Computed values

Task: estimate the PBEsol+D3(BJ) result for PbSi2CGe2 [P3m1] (+1% biaxial strain in the (11-20) plane).
Answer: electronic DOS in a window of about ±0.2 eV centered on the Fermi energy 0.061 states/eV per atom, E(ε) − E(0) 2.242 meV per atom and mean in-plane normal stress in the tension-positive convention 1.792 GPa

Task: estimate the MACE-MPA-0 (machine-learned potential) result for OsTi3 [No. 71].
Answer: bulk modulus B0 169 GPa